With GGA-PBEsol, we obtain for Li2VNbO6 (R-3) a lowest optical-branch frequency at the BZ center (negative for an imaginary mode) of -324.3 cm^-1. Calculations on SrSi2 (Pnma) with PET-MAD-S 1.6 (machine-learned potential) yield a lowest optical-branch frequency at the BZ center (negative for an imaginary mode) of 61.72 cm^-1.